Simulation summary

Formula, System, Method, Remark, "Mean cation Bader charge in cation layer 1 (counted from the surface, mean of both faces) [e]", "Mean cation Bader charge in cation layer 2 (counted from the surface, mean of both faces) [e]", "Mean cation Bader charge in cation layer 3 (counted from the surface, mean of both faces) [e]", "Mean cation Bader charge in cation layer 4 (counted from the surface, mean of both faces) [e]"
"a free-standing (110) film of 8 cation layers cut from cubic (fluorite, Fm-3m) CeO2", with 1 × (3 O replaced by 2 N) on each face per 42 Å² cell, r2SCAN+rVV10, not checked against measurements, 2.17, 2.27, 2.34, 2.38